{"formula": "TaVMo2O11", "sg": "#160", "case": "two-dimensional structure, 1 layer", "xc": "r²SCAN+rVV10", "calculated lowest direct band-gap energy E_dir [eV]": 1.731}
{"formula": "ZrCo2Ni4(101) surface", "sg": "#139", "case": "3.7 Å film", "xc": "DFT-PBEsol", "E_vac − E_F [eV]": 5.08}
{"formula": "Sc2SbO2", "sg": "I4/mmm", "case": "Mo substituting for Sb, 1 in 5", "xc": "DFT (LDA)", "remark": "doubtful: it includes the strain energy of another functional's geometry", "substitution energy [eV]": 3.66}
{"formula": "NaLiTe", "sg": "#62", "xc": "vdW-DF2", "remark": "doubtful: it includes the strain energy of another functional's geometry", "formation energy per atom [eV/atom]": -1.10}
{"formula": "Co3Si", "sg": "Pmmn", "case": "(100) surface, 4.0 Å film", "xc": "PBEsol+DMFT", "maximum PM-phase persistent d-shell moment [μB]": 0.984, "largest instantaneous d-electron local moment [μB]": 1.655, "quasiparticle mass enhancement": 2.440}
{"formula": "Al2Si2S5O", "sg": "#8", "xc": "DFT-r2SCAN", "m_h* (harmonic average over directions) [m0]": 0.618, "Hill shear modulus [GPa]": 51.97, "Young's modulus (Voigt–Reuss–Hill average) [GPa]": 129.4, "mixing enthalpy with respect to P-31m AlSiO3 and P-31m AlSiS3 [meV/atom]": 75.40, "Voigt-Reuss-Hill Poisson ratio ν_VRH": 0.245, "v_L (polycrystal) [km s⁻¹]": 7.540}
{"formula": "Ag3Hg2In3Te8", "sg": "#81", "xc": "DFT-HSE06", "calculated widest DOS gap near the Fermi level E_F [eV]": 0.641, "calculated energy gap between occupied and unoccupied states [eV]": 0.641}
{"formula": "HgBi2(10-11) surface", "sg": "#164", "case": "9.4 Å film", "xc": "DFT-r2SCAN", "E_vac − E_F [eV]": 4.06}
{"formula": "Ni2Sn2Sb", "sg": "P-1", "xc": "BEEF-vdW", "density of states within about 0.4 eV of the Fermi energy [states/eV per atom]": 0.452}
{"formula": "La4Zn3Bi8", "sg": "#42", "case": "neutral oxygen interstitial defect, 30-atom cell, from the pure elements", "xc": "MACE-MPA-0 (machine-learned potential)", "ΔE_f [eV]": -2.97}
{"formula": "La2CoRhO6", "sg": "R-3", "case": "(11-20) surface, 8.4 Å film", "xc": "DFT-HSE06", "largest local magnetic moment (spin contribution) [μB]": 3.099}
{"formula": "Na2NiO2", "sg": "#36", "case": "substitutional chromium on the nickel site, 1 in 6", "xc": "DFT-r2SCAN", "a-axis lattice constant [Å]": 2.830, "b-axis lattice constant [Å]": 10.13, "c-axis lattice parameter [Å]": 8.272, "average bond length at the dopant site (4 nearest neighbors) [Å]": 1.972, "relative change in volume per atom [%]": 1.955}
{"formula": "CsPS3", "sg": "Immm", "case": "neutral Cs vacancy, 40-atom cell", "xc": "DFT-r2SCAN", "mean outward relaxation of the nearest neighbours around the defect [Å]": 0.045, "maximum host-atom displacement Δr_max [Å]": 0.285}
{"formula": "TiAgAl2", "sg": "#99", "case": "neutral silver-site vacancy, 32-atom cell, from the pure elements", "xc": "DFT-HSE06", "remark": "doubtful: it includes the strain energy of another functional's geometry", "ΔE_f [eV]": 0.95}
{"formula": "TiCo2NiSi5", "sg": "#156", "case": "neutral silicon-site vacancy (site 5 of 5), 36-atom cell", "xc": "DFT-r2SCAN", "mean outward relaxation of the nearest neighbours around the defect [Å]": -0.076, "maximum host-atom displacement Δr_max [Å]": 0.302}
{"formula": "Fe3Ir", "sg": "#166", "case": "neutral iridium-site vacancy, 32-atom cell, Fe-rich", "xc": "vdW-DF-C09", "remark": "doubtful: it includes the strain energy of another functional's geometry", "ΔE_f [eV]": 2.78}
{"formula": "Pb2HgO2Cl2", "sg": "#12", "case": "two-dimensional structure, 2 layers", "xc": "HSE03", "VBM depth below vacuum [eV]": 6.45}
{"formula": "gamma-TiAl", "sg": "P4/mmm", "case": "Pb substituting for Al, 1 in 16", "xc": "DFT-PBEsol", "density of states within about 0.4 eV of the Fermi energy [states/eV per atom]": 0.857}
{"formula": "α-silver metavanadate(001) surface", "case": "5.3 Å film", "xc": "DFT-r2SCAN", "VBM depth below vacuum [eV]": 7.20}
{"formula": "SbTe", "sg": "P-3m1", "case": "Pd substituting for Sb (site 2 of 3), 1 in 24", "xc": "HSE06+D3(BJ)", "remark": "doubtful: the moment doesn't fit the electron count, so bands are partly filled on this k-mesh", "calculated energy gap between occupied and unoccupied states [eV]": 0.000, "total magnetization of the cell [μB]": 2.5, "largest local magnetic moment (spin contribution) [μB]": 0.648}
{"formula": "perovskite potassium iron(II) fluoride", "case": "substitutional oxygen on the fluorine site, 4.17% O", "xc": "DFT-HSE06", "density of states within about 0.4 eV of the Fermi energy [states/eV per atom]": 0.124, "spin polarization around the Fermi energy [%]": -99.99, "total magnetization of the cell [μB]": 33, "largest local magnetic moment (spin contribution) [μB]": 3.794}
{"formula": "L12 VRh3", "case": "substitutional tin on the vanadium site, 1 in 8", "xc": "r²SCAN+SOC", "substitution energy [eV]": 0.39}
{"formula": "BaAl2Te4(100) surface", "sg": "#125", "case": "8.4 Å film", "xc": "DFT-HSE06", "conduction band minimum below the vacuum level [eV]": 3.17}
{"formula": "Mg4In3Ga2(001) surface", "sg": "#12", "case": "8.9 Å film", "xc": "DFT-HSE06", "E_vac − E_F [eV]": 4.28}